{"compound": "initially bare amorphous HfO2, then modified (O replaced by 2 F: 7.5 per nm²)", "system": "recoil ejection of HfF5 from the surface, kick along the outward normal to the group HfF5 as a whole with ligands that it shared with its neighbours, which has 2 Hf-F and 4 F-Hf bonds to the surface and whose Hf lies 1.82 Å below the highest atom, 1.19 nm² cell at 0 K", "method": "PBEsol on r²SCAN geometries", "remark": "not checked against measurements; a learned potential made the glass", "frozen-atom removal energy (to take neutral HfF5 far away with every atom frozen) [eV]": 13.52}